## cubic BN, Co_B, charge -1, spin 3/2, about Td symmetry, nucleus: Co with 4 N at 1.82 Å, part of the defect and with the most spin
hybrid DFT (HSE06) results
remark: transition-metal guests' couplings missed their lab check; the orbital term is left out, and may be large
⁵⁹Co HFC principal value Aii of least magnitude: -94.6 MHz
⁵⁹Co HFC principal value Aii of intermediate magnitude: -94.6 MHz
cobalt-59 hyperfine interaction tensor eigenvalue of greatest magnitude: -94.6 MHz
core spin-polarization correction to the ⁵⁹Co isotropic hyperfine parameter a_iso: -186 MHz

## zinc-blende SiC, Co_Si, 3C polytype, charge -2, spin 3/2, about Td symmetry, nucleus: Co with 4 C at 2.02 Å, part of the defect and with the most spin
hybrid DFT (HSE06) results
remark: transition-metal guests' couplings missed their lab check; the orbital term is left out, and may be large
⁵⁹Co HFC principal value Aii of least magnitude: -82.4 MHz
⁵⁹Co HFC principal value Aii of intermediate magnitude: -82.4 MHz
cobalt-59 hyperfine interaction tensor eigenvalue of greatest magnitude: -82.4 MHz
core spin-polarization correction to the ⁵⁹Co isotropic hyperfine parameter a_iso: -194 MHz

## zinc-blende GaAs (F-43m), Co on Ga's site, charge -1, spin 3/2, about Td symmetry, nucleus: Co with 4 As at 2.42 Å, part of the defect and with the most spin
hybrid DFT (HSE06) results
remark: transition-metal guests' couplings missed their lab check; the orbital term is left out, and may be large
⁵⁹Co HFC principal value Aii of least magnitude: -79.1 MHz
⁵⁹Co HFC principal value Aii of intermediate magnitude: -79.1 MHz
cobalt-59 hyperfine interaction tensor eigenvalue of greatest magnitude: -79.1 MHz
core spin-polarization correction to the ⁵⁹Co isotropic hyperfine parameter a_iso: -207 MHz